{"formula": "β-Si3N4(0001) with 6.0 NH2 and 6.0 NH per nm²", "case": "reaction N-H* + In(acac)3 → N-In(acac)2* + Hacac (first ligand exchange), 1.50 nm² cell", "xc": "r2SCAN+rVV10", "ZPE correction to the pre-reaction adsorption energy [eV]": 0.04, "zero-point energy correction to the reaction energy (separated reactants to separated products) [eV]": 0.00}
{"formula": "clean AlSb(110) surface", "case": "reaction Zn(C2H5)2(g) → ZnC2H5* + C2H5* (dissociative adsorption; ZnC2H5 goes to the Sb atom and C2H5 to the Al atom) at two bonded surface atoms (bare Al and bare Sb), 1.61 nm² cell", "xc": "r2SCAN+rVV10", "ZPE correction to the adsorption energy of the unreacted adsorbed state [eV]": -0.01, "zero-point energy correction to the reaction energy from the separated reactants to the product [eV]": 0.01}